Calculated properties

r2SCAN run on interface between ScCu2Ga and c-BN (110) finished: interface energy E_int = 2.70 J/m2
r2SCAN run on interface between potassium and gallium antimonide (110) finished: interface energy E_int = -0.63 J/m2
r2SCAN run on interface between Ti3Pt5 and zinc oxide (10-10) finished: interface energy E_int = -0.30 J/m2
r2SCAN run on interface between HfPd3 and InAlP2 (001) finished: interface energy E_int = 1.07 J/m2
r2SCAN run on interface between vanadium monoboride and AlGaN2 (10-10) finished: interface energy E_int = 2.36 J/m2
r2SCAN run on Rh2Sb on AlN(10-10) finished: interface energy E_int = 2.17 J/m2
r2SCAN run on interface between lead and Cd2SeTe (110) finished: interface energy E_int = 0.30 J/m2
r2SCAN run on interface between chromium diphosphide and aluminum arsenide (110) finished: interface energy E_int = 1.22 J/m2
r2SCAN run on interface between scandium dihydride and gallium nitride (000-1) finished: interface energy E_int = -0.74 J/m2
r2SCAN run on interface between cobalt disilicide and silicon (100), with segregated Be finished: interface energy E_int = 1.29 J/m2
r2SCAN run on interface between titanium monosilicide and gallium nitride (0001) finished: interface energy E_int = 0.48 J/m2
r2SCAN run on interface between tantalum disulfide and 3C-SiC (110) finished: interface energy E_int = 1.99 J/m2
r2SCAN run on interface between MgRh and 6H-SiC (000-1) finished: interface energy E_int = 0.80 J/m2
r2SCAN run on interface between NbCr2 and O-terminated diamond (100) finished: interface energy E_int = -4.08 J/m2
r2SCAN run on VCoSi on AlAs(001) finished: interface energy E_int = 1.89 J/m2
r2SCAN run on interface between yttrium and AlGaSb2 (001) finished: interface energy E_int = -2.36 J/m2
r2SCAN run on interface between Nb3Au2 and Cd2SeTe (001) finished: interface energy E_int = 0.37 J/m2
r2SCAN run on PdSi on Si(110), with segregated Zr finished: interface energy E_int = 0.57 J/m2
r2SCAN run on interface between VPd3 and gallium nitride (0001) finished: interface energy E_int = 1.45 J/m2
r2SCAN run on interface between PdSn3 and 3C-SiC (110) finished: interface energy E_int = 2.00 J/m2
r2SCAN run on interface between zirconium and gallium antimonide (100) finished: interface energy E_int = -0.78 J/m2
r2SCAN run on interface between Ni3Ge and silicon (100) finished: interface energy E_int = 0.15 J/m2
r2SCAN run on interface between cobalt monosilicide and aluminum nitride (000-1) finished: interface energy E_int = 2.36 J/m2
r2SCAN run on interface between Ti4P3 and gallium nitride (000-1) finished: interface energy E_int = 1.14 J/m2